DFT results

Cu at the Σ17 (530)[001] symmetrical tilt grain boundary in body-centred cubic Mo, most favorable segregation site, 1 solute per 0.87 nm² / r2SCAN / shortest Cu-Mo distance from the solute: 2.46 Å / Bader charge of the Cu solute: -0.54 e / Voronoi volume of the Cu solute: 15.6 Å³